1. AlMe2Cl adsorbed on fluorinated monoclinic ZrO2(-111), with 18.0 F per nm², intact molecule, surface coverage 0.75 nm^-2: r²SCAN+rVV10 (remark: not checked against measurements; the surface is metastable, as it has a lower form; at best metastable, as a reacted form is lower in r2SCAN+rVV10; a bond of the surface opens) E<sub>ads</sub> (vs. ½ [AlMe2Cl]2) -0.74 eV
2. AlCl3 on amorphous Al2O3 bearing 7.2 nm⁻² F, coverage 0.90 per nm², intact: RPBE-D3//r²SCAN+rVV10 (remark: not checked against measurements; one small patch, and a learned potential made the glass; the surface is metastable, as it has a lower form; a bond of the surface opens) ΔE<sub>ads</sub> relative to ½ Al<sub>2</sub>Cl<sub>6</sub>(g) -1.10 eV
3. AlCl3 on bare alpha-MoO3(010), coverage 0.77 per nm², intact: rev-vdW-DF2//r²SCAN+rVV10 (remark: not checked against measurements) ΔE<sub>ads</sub> relative to ½ Al<sub>2</sub>Cl<sub>6</sub>(g) -0.26 eV
4. H-terminated InP(001)-(2×2), reaction InCl(g) → InCl* (adsorption of a growth species), one H on each dimer, 1.39 nm² cell: rev-vdW-DF2//r²SCAN+rVV10 (remark: not checked against measurements) adsorption energy (negative if bound) -0.94 eV
5. AlMe2Cl adsorbed on hydroxylated monoclinic HfO2(001), with 7.6 bridging OH per nm², intact molecule, surface coverage 0.95 nm^-2: rev-vdW-DF2//r²SCAN+rVV10 (remark: not checked against measurements) E<sub>ads</sub> (vs. ½ [AlMe2Cl]2) -1.28 eV
6. one Ar atom on free-standing monolayer h-BN with a divacancy: RPBE-D3(0) on r²SCAN+rVV10 geometries (remark: r2SCAN+rVV10 missed its lab check on the few such cases measured) physisorption binding energy E<sub>b</sub> (negative for a bound state) -0.074 eV
7. atomic hydrogen adsorbed on the Ni–Si-terminated (010) surface of NiSi, axes b < a < c, 1.7 H atoms/nm², most stable site: BEEF-vdW on rescaled rev-vdW-DF2 geometries (remark: the same calculation in rev-vdW-DF2 missed its lab check on pure metals) reaction energy for 1/2 H<sub>2</sub>(g) → H(ads) (negative means exothermic) -0.36 eV
8. AlMe2Cl adsorbed on bare zinc-blende ZnS(110), intact molecule, surface coverage 0.82 nm^-2: RPBE-D3//r²SCAN+rVV10 (remark: the same calculation in r2SCAN+rVV10 missed its lab check) E<sub>ads</sub> (vs. ½ [AlMe2Cl]2) -0.83 eV
9. AlMe3 adsorbed on bare Ge(111), with adatoms and rest atoms (2×2), intact molecule, surface coverage 0.60 nm^-2: r²SCAN+rVV10 (remark: this method missed its lab check; at best metastable, as a reacted form is lower in r2SCAN+rVV10) adsorption energy with respect to half a free trimethylaluminium dimer -0.40 eV
10. clean GaP(001)-2×4 with mixed dimers, reaction InCH3(g) → InCH3* (adsorption of a growth species), periodic cell with a 2.36 nm² cross section: rev-vdW-DF2//r²SCAN+rVV10 (remark: not checked against measurements; a bond of the slab itself opens) adsorption energy (negative if bound) -1.43 eV
11. AlMe3 on the 2×1-reconstructed Si(100) surface, Cl-terminated with one Cl on each dimer atom, intact molecule, surface coverage 0.85 nm^-2: HSE06-D3//r²SCAN+rVV10 (remark: not checked against measurements; at best metastable, as a reacted form is lower in r2SCAN+rVV10) adsorption energy with respect to half a free trimethylaluminium dimer 0.09 eV
12. H/InN(0001), reaction GaCl(g) → GaCl* (adsorption of a growth species), θ_H = 0.75 ML, cell area 1.30 nm²: HSE06-D3(BJ)//r²SCAN+rVV10 (remark: not checked against measurements) E<sub>ads</sub> (negative for exothermic adsorption) -1.58 eV
13. BH<sub>3</sub> on α-cristobalite SiO<sub>2</sub>(101) with 2.4 trimethylsiloxy and 2.4 OH groups per nm², intact molecule, surface coverage 0.61 nm^-2: rev-vdW-DF2//r²SCAN+rVV10 (remark: not checked against measurements; distant slab atoms move, so it may depend on the cell's size; one of several forms of this termination; at best metastable, as a reacted form is lower in r2SCAN+rVV10) ΔE<sub>ads</sub> relative to ½ B<sub>2</sub>H<sub>6</sub>(g) 0.24 eV
14. N(ads) on the Cu (111) facet, 2.0 nitrogen atoms per square nanometre, energetically most favourable site: BEEF-vdW on rescaled rev-vdW-DF2 geometries (remark: the same calculation in rev-vdW-DF2 missed its lab check on pure metals) reaction energy ΔE of NH<sub>3</sub>(g) → N(ads) + 3/2 H<sub>2</sub>(g) (ΔE < 0 exothermic) 2.39 eV
15. AlMe3 adsorbed on bare Ni(100), coverage 1.04 per nm², intact: vdW-DF2 (remark: the same calculation in r2SCAN+rVV10 missed its lab check; at best metastable, as a reacted form is lower in r2SCAN+rVV10) adsorption energy with respect to half a free trimethylaluminium dimer -0.53 eV
16. one H2O molecule on free-standing graphene with a divacancy: RPBE-D3(0) on r²SCAN+rVV10 geometries (remark: r2SCAN+rVV10 missed its lab check on the few such cases measured; the molecule can also react with the sheet) physisorption binding energy E<sub>b</sub> (negative for a bound state) -0.157 eV
17. atomic H on the Ni-terminated δ-Ni2Si(100) surface, axes b < a < c, 1.9 H atoms/nm², most stable site: rev-vdW-DF2 (remark: this method missed its lab check on pure metals; the clean slab may be magnetic) reaction energy for 1/2 H<sub>2</sub>(g) → H(ads) (negative means exothermic) -0.31 eV
18. dimethylaluminum chloride on clean AlN(10-10), intact molecule, surface coverage 1.08 nm^-2: r²SCAN+rVV10 (remark: not checked against measurements; at best metastable, as a reacted form is lower in r2SCAN+rVV10) E<sub>ads</sub> (vs. ½ [AlMe2Cl]2) -2.76 eV
19. AlMe3 adsorbed on bare Cu2O(111), coverage 0.81 per nm², intact: rev-vdW-DF2//r²SCAN+rVV10 (remark: not checked against measurements; at best metastable, as a reacted form is lower in r2SCAN+rVV10) adsorption energy with respect to half a free trimethylaluminium dimer -1.63 eV
20. O_ad on CoSi<sub>2</sub>(111) (Si termination), 2.0 oxygen atoms per square nanometre, energetically most favourable site: BEEF-vdW on rescaled rev-vdW-DF2 geometries (remark: the same calculation in rev-vdW-DF2 missed its lab check on pure metals; the thin clean slab is slightly more stable with its upper planes slid) binding energy of O on the surface with respect to gaseous H<sub>2</sub>O − H<sub>2</sub> (negative when exothermic) -0.08 eV
21. AlMe2Cl adsorbed on bare bixbyite Y2O3(111), intact molecule, surface coverage 0.52 nm^-2: HSE06-D3//r²SCAN+rVV10 (remark: not checked against measurements; partly dissociated, with a bond stretched by over 18%) E<sub>ads</sub> (vs. ½ [AlMe2Cl]2) -3.07 eV
22. AlMe2Cl adsorbed on GaAs(100)-(2×2), ending in As-S pairs, intact molecule, surface coverage 0.78 nm^-2: RPBE-D3//r²SCAN+rVV10 (remark: not checked against measurements) E<sub>ads</sub> (vs. ½ [AlMe2Cl]2) -0.58 eV
23. AlCl3 adsorbed on θ-TaN(0001), with a full layer of NH in the places of the next N, coverage 1.12 per nm², intact: r²SCAN+rVV10 (remark: not checked against measurements; an idealized termination; a bond of the surface opens) ΔE<sub>ads</sub> relative to ½ Al<sub>2</sub>Cl<sub>6</sub>(g) -1.34 eV
24. atomic C on the Ir(100) surface, 1.7 C atoms/nm², most stable site: BEEF-vdW on rescaled rev-vdW-DF2 geometries (remark: the same calculation in rev-vdW-DF2 missed its lab check on pure metals; the real surface reconstructs, unlike this one) E<sub>ads</sub> = E(slab + C) − E(slab) − [E(CH<sub>4</sub>, gas) − 2 E(H<sub>2</sub>, gas)] 1.05 eV